We ran DFT-PBEsol on a neutral Pd-on-Co antisite (next to 2 Co, 4 Fe and 6 Pd) in Fe3Co2Pd4Ni3 (Pmm2) (48-atom cell, from the pure elements) and found that its ΔEf is -0.16 eV.
We ran r2SCAN+rVV10 on a neutral vacancy on the Pd sublattice (VPd) in Co₃PdNi₃ (R3) (28-atom supercell, referenced to the pure elements) (remark: doubtful: it includes the strain energy of another functional's geometry) and found that its ΔEf is 1.86 eV.